Simulation summary

SnPt2Se6, In substituting for Sn in a sheet, 1 in 4 | HSE12s | calculated widest band gap in the vicinity of the Fermi level: 1.891 eV | net spin magnetization integrated over the cell: 1 μ_B | largest atomic spin magnetic moment: 0.045 μ_B
Rh3RuCa2Si4 (P-4m2, no. 115) | HSE06 | average DOS within approximately ±0.4 eV of the Fermi level: 0.291 states/eV per atom
AlCu2Ni3 (P-3m1, no. 164) | EAM (force field) | single-crystal elastic constant C44: 40.63 GPa | Voigt-Reuss-Hill Poisson ratio ν_VRH: 0.297 | polycrystalline longitudinal elastic wave velocity vl: 4.590 km/s | isotropic aggregate VS: 2.465 km/s | θD^el: 358.5 K
Bi3SbSe6 (P21/m, no. 11), (010) slab, d_slab = 8.2 Å | N12 (remark: doubtful: it includes the strain energy of another functional's geometry) | surface energy γ: 0.13 J m-2
Zr3RuZn2 (P4/mmm) | PBEsol+DMFT | calculated band-gap energy: 0.00 eV
Ta2WMn, (100) film, about 9 Å thick ({110} on the underlying cubic axes), with Fe for the outermost Mn | r²SCAN | E_vac − EF: 4.70 eV
TaSnTiSe6 (P3m1, no. 156) | r²SCAN+D3(BJ) | average DOS within approximately ±0.4 eV of the Fermi level: 0.304 states/eV per atom
Zn2MgP2 (P-3m1, no. 164), (11-20) slab, d_slab = 9.8 Å | HSE06 | average nearest-neighbor distance ⟨dNN⟩: 2.451 Å | film thickness measured between the outermost atomic centers: 8.168 Å | minimum nearest-neighbour distance: 2.389 Å
Al5CuIr4 (P4/mmm, no. 123) | rev-vdW-DF2 | average DOS within approximately ±0.2 eV of the Fermi level: 0.200 states/eV per atom
Ni2LaSbN (Cmcm, no. 63) | BLYP | volume: 17.8 Å^3/atom
CuNiYSi2 (I-4m2, no. 119), neutral Si monovacancy, 25-atom host supercell, chemical potentials taken from the elemental phases | r²SCAN | defect formation energy: 2.86 eV
In2ScN3 (P-3m1, no. 164), (10-10) slab, d_slab = 5.6 Å | r²SCAN | surface energy γ: 2.65 J m-2
GaInAsSb (P2221, no. 17), neutral O at an interstitial site, 32-atom host supercell, chemical potentials taken from the elemental phases | r²SCAN | defect formation energy: -1.35 eV
gallium mononitride, (110)-oriented slab, approximately 8 Å thick, with In on the outermost Ga sites | LDA | average DOS within approximately ±0.2 eV of the Fermi level: 0.137 states/eV per atom
ZnNiCu2Te4 (I-42m, no. 121), Te-site P, site fraction 1/16 | PBEsol | average DOS within approximately ±0.4 eV of the Fermi level: 0.674 states/eV per atom
Sc2Ni6B (Fm-3m), (111) surface, 17.3 Å film | PET-OMat-S (machine-learned potential) | surface energy γ: 1.66 J m-2